tetragonal Ba4LaO5 (space group I4, no. 79) was studied in r2SCAN, where its shear modulus equals 39 GPa and its Young's modulus equals 99 GPa.

Within r2SCAN, Co4Cd (space group I4/m) is found to have a shear modulus of 66 GPa and a Young's modulus of 173 GPa.

Within r2SCAN+rVV10, orthorhombic Ba3Ga2N4 (space group Pnna, no. 52) is found to have a shear modulus of 33 GPa and a Young's modulus of 88 GPa.

orthorhombic Ba5In4Te4S7 (space group Imm2, no. 44) was studied in r2SCAN+rVV10, where its shear modulus equals 17 GPa and its Young's modulus equals 44 GPa.

Within r2SCAN, tetragonal Fe6CoGe (space group P4/mmm, no. 123) is found to have a shear modulus of 71 GPa and a Young's modulus of 187 GPa.

hexagonal SrPd5 (space group P6/mmm, no. 191) was studied in r2SCAN+rVV10, where its shear modulus equals 53 GPa and its Young's modulus equals 140 GPa.

Dy2SeS (space group R-3m) was studied in r2SCAN, where its shear modulus equals 44 GPa and its Young's modulus equals 114 GPa.

Within r2SCAN, Pb15Ti16ReO48 (space group Cm) is found to have a shear modulus of 43 GPa and a Young's modulus of 106 GPa.

Within r2SCAN, monoclinic Mn2FeGaN (space group C2/m, no. 12) is found to have a shear modulus of 79 GPa and a Young's modulus of 196 GPa.

monoclinic Mg2RhGe2 (space group C2/m, no. 12) was studied in r2SCAN, where its shear modulus equals 32 GPa and its Young's modulus equals 86 GPa.

monoclinic Cu(BF4)F (space group C2/c, no. 15) was studied in r2SCAN, where its shear modulus equals 12 GPa and its Young's modulus equals 31 GPa.

triclinic RhGe15Te8Se8 (space group P1, no. 1) was studied in r2SCAN, where its shear modulus equals 21 GPa and its Young's modulus equals 51 GPa.

rhombohedral CaCu3Mn3RuO12 (space group R-3, no. 148) was studied in r2SCAN, where its shear modulus equals 116 GPa and its Young's modulus equals 292 GPa.

Mo2BC (space group Cmcm) was studied in PBEsol, where its shear modulus equals 201 GPa and its Young's modulus equals 504 GPa. When Mo2BC (Cmcm) is measured, the Young's modulus is 460 GPa (orthorhombic).

beta-nickel(II) pyrophosphate was studied in r2SCAN+U, where its shear modulus equals 69 GPa and its Young's modulus equals 178 GPa.

tetragonal Ti3NiZn2 (space group P4/mmm, no. 123) was studied in r2SCAN+rVV10, where its shear modulus equals 55 GPa and its Young's modulus equals 146 GPa.